Computed values

formula, system, theory, remark, result
MoF₆* + Si(CH₃)₃* → MoF₅* + SiF(CH₃)₃* on Mo(110), -, harmonic transition-state theory on rev-vdW-DF2, "this method missed its lab check on barriers; an adsorbed state has a lower form, perhaps behind a barrier; a lower minimum lies just before the saddle; only an estimate, as no saddle converged; further bonds break past the saddle", "log10(kf/s⁻¹) at 200 °C, per site at unit coverages 9.8; log10(kf/s⁻¹) at 300 °C, per site at unit coverages 10.2; log10(kf/s⁻¹) at 400 °C, per site at unit coverages 10.5"
the reaction RhCl(PF3)2* → Rh(PF3)2* + Cl* on Rh(111) precovered with 15.9 Zn per nm², 1.57 nm² cell, harmonic transition-state theory on rev-vdW-DF2, "this method missed its lab check on clean surfaces' barriers; it may split as it lands; may be too fast, as any rise to the separated fragments isn't counted", log10 kf(200 °C) in s⁻¹ 11.6; log10 kf(300 °C) in s⁻¹ 11.8; log10 kf(400 °C) in s⁻¹ 11.9
the reaction Ru(cymene)(chd)* → Ru(cymene)* + chd* on Ru(10-15) precovered with 11.8 H per nm², "1.69 nm² cell, chd: 1,3-cyclohexadiene, cymene: p-cymene", harmonic transition-state theory on rev-vdW-DF2, "this method missed its lab check on clean surfaces' barriers; an adsorbate's ring lies on the surface, and has nearly left its metal; an adsorbed state may be short-lived; it may split as it lands; the barrier may be far too high, as the path may not begin at the reactant's lowest pose; may be too fast, as any rise to the separated fragments isn't counted", log10 kf(200 °C) in s⁻¹ 10.1; log10 kf(300 °C) in s⁻¹ 10.7; log10 kf(400 °C) in s⁻¹ 11.1
surface reaction CCCHCHO* + O* ⟶ CCCHCO* + OH* on the Ir(100) slab, -, harmonic transition-state theory on RPBE//rev-vdW-DF2, -, "log10(kf/s⁻¹) at 200 °C, per site at unit coverages -0.7; log10(kf/s⁻¹) at 300 °C, per site at unit coverages 1.7; log10(kf/s⁻¹) at 400 °C, per site at unit coverages 3.4; log10 of the reverse reaction rate per site in s⁻¹ at unit coverages and 300 °C -3.1"